Computed values

- tin ditelluride (R3̄m, rhombohedral), 2D sheet, 2-layer-thick film: DFT (LDA) WF 5.25 eV
- Mg₄PdZn₂(0001) (R3̄m, rhombohedral), slab thickness = 7.2 Å: hybrid DFT (HSE06) WF 3.47 eV
- Pt₅Sn(100) (C2/m, monoclinic), slab thickness = 16.7 Å: hybrid DFT (HSE06) WF 5.03 eV
- AuSn₄, slab model of the (010) surface, thickness ≈ 12 Å, Ge substituted for the outermost Sn: DFT (PBEsol) WF 4.33 eV
- HfCrSi(001) (Pnma, orthorhombic), slab thickness = 11.7 Å: HISS WF 4.13 eV
- HfTe (P4/nmm), sheet, 3 layers: DFT (r2SCAN) WF 3.43 eV
- RuGaO₄, slab model of the (001) surface, film thickness ca. 8 Å, Miller indices {101} in the underlying tetragonal lattice, Se substitution at the outermost O positions: DFT (r2SCAN) WF 5.30 eV
- ScPd4Au5 (P-1), (001) surface, 12.1 Å film: hybrid DFT (HSE06) WF 4.91 eV